First-principles data

Q: What does HSE06 give for ZnSe2 (P63/mmc)?
A: The theoretical band gap Eg is 0.00 eV.

In the lab, unstrained AlN (2H, P63mc) shows a band gap of 6.2 eV (300 K).
Q: What does AM05 give for AlN ((0001) plane strained biaxially by +1.5%, remaining dimensions unchanged)?
A: The theoretical band gap Eg is 3.71 eV.